First-principles data

Task: estimate the MACE-MPA-0 (machine-learned potential) result for ordered Sn0.5Ge0.5O2 [R-3m].
Answer: formation enthalpy -1.5 eV per atom

Task: estimate the r2SCAN result for W2Ag [Cmmm].
Answer: formation enthalpy 0.6 eV per atom

Task: estimate the PBE+D3(BJ) result for BiNbC2 [P63mc].
Answer: formation enthalpy 0.8 eV per atom

Q: What does PET-OMat-S (machine-learned potential) give for FeSi [Pm-3m]?
A: The formation enthalpy is -0.5 eV per atom.
In experiments on FeSi (P213), the formation enthalpy is -78 kJ/mol.

Task: estimate the PBE result for Hg2Zn2S3Se [P3m1].
Answer: formation enthalpy -0.5 eV per atom

Task: estimate the r2SCAN result for kyanite (Al2SiO5) (remark: doubtful: it includes the strain energy of another functional's geometry).
Answer: formation enthalpy -3.3 eV per atom
Measurements on it find a formation enthalpy of -2591.7 kJ/mol (kyanite, 298.15 K).

Task: estimate the PBEsol result for Sr2MgWO6 [I4/m].
Answer: formation enthalpy -2.8 eV per atom

Task: estimate the PBE+D3 result for AlB3As4 [P-6m2].
Answer: formation enthalpy 0.7 eV per atom

Task: estimate the LDA result for argutite (GeO2).
Answer: formation enthalpy -2.1 eV per atom
In the lab, GeO2 (P42/mnm) shows a formation enthalpy of -580.2 kJ/mol (crII, 298.15 K).

Task: estimate the r2SCAN+rVV10 result for Sc2O3 [R-3c] (remark: doubtful: it includes the strain energy of another functional's geometry).
Answer: formation enthalpy -3.9 eV per atom
Experiment gives Sc2O3 (Ia-3) a formation enthalpy of -1908.7 kJ/mol (298 K).

Q: What does LDA give for ordered Mg0.5Zn0.5O [Cm] (remark: doubtful: it includes the strain energy of another functional's geometry)?
A: The formation enthalpy is -2.2 eV per atom.

Task: estimate the PBE result for SnSiO4 [P2].
Answer: formation enthalpy -2.0 eV per atom

Task: estimate the r2SCAN result for ordered MoS1.75Se0.25 [Cm] (remark: doubtful: it includes the strain energy of another functional's geometry).
Answer: formation enthalpy -1.0 eV per atom

Q: What does MACE-MPA-0+D3(BJ) (machine-learned potential) give for SnMgO2 [P21/m]?
A: The formation enthalpy is -2.0 eV per atom.

Q: What does PBE give for SrInAlO4 [R3m] (remark: doubtful: it includes the strain energy of another functional's geometry)?
A: The formation enthalpy is -2.2 eV per atom.

Task: estimate the r2SCAN result for CrZnTe2 [R-3m] (remark: not the ground state; doubtful: it includes the strain energy of another functional's geometry).
Answer: formation enthalpy -0.3 eV per atom

Q: What does PBE+U give for Eu2Cd2SiP [Pmmn]?
A: The formation enthalpy is -0.4 eV per atom.

Q: What does PET-OMAD-S (machine-learned potential) give for SnGeN2 [Ima2]?
A: The formation enthalpy is 0.0 eV per atom.

Task: estimate the LDA result for Sc3InO6 [Pc] (remark: doubtful: it includes the strain energy of another functional's geometry).
Answer: formation enthalpy -3.3 eV per atom

Q: What does LDA give for TiSiC2 [P3m1] (remark: doubtful: it includes the strain energy of another functional's geometry)?
A: The formation enthalpy is -0.1 eV per atom.

Q: What does MACE-MPA-0 (machine-learned potential) give for FeCo [R-3m]?
A: The formation enthalpy is 0.1 eV per atom.

Q: What does PBE give for PbNbAsO6 [P312]?
A: The formation enthalpy is -1.8 eV per atom.

Task: estimate the r2SCAN result for RhPt2Ni [P3m1] (remark: doubtful: it includes the strain energy of another functional's geometry).
Answer: formation enthalpy 0.0 eV per atom

Task: estimate the PBE+U result for Ca5Mn4O12 [P-62m].
Answer: formation enthalpy -2.6 eV per atom